Computed values

Calculations on AlSbAs2 (Cm) with PET-OMAD-S (machine-learned potential) yield an E_f of -0.1 eV atom⁻¹.
With rSCAN, we obtain for LiYAuGa (F-43m) an E_f of -0.6 eV atom⁻¹.
With vdW-DF3-opt1, we obtain for calcium magnesium silicide (CaMgSi) (P4/nmm) an E_f of -0.5 eV atom⁻¹.
Calculations on KGeAs (P3m1) with r²SCAN+D3(BJ) yield an E_f of -0.4 eV atom⁻¹.